Simulation summary

formula & case & theory & remark & core-level Ga 2p binding-energy shift (relative to the same site in the perfect crystal) [eV] & core-level Ga 2p binding-energy shift (relative to the mean over Ga's sites in the perfect crystal) [eV] \\
\hline
β-gallium oxide & V$_{\mathrm{O}}$–S$_{\mathrm{O}}$ center, charge 0, on the O site with 3 Ga at 1.84 to 1.94 Å, atom: Ga with 2 O at 1.90 to 1.91 Å, 1 S at 2.23 Å and 1 Ga at 2.53 Å, 1.4 Å from the defect & HSE06 ΔSCF on r2SCAN geometries & such values missed their lab check, which had only other elements & -0.31 & -0.27 \\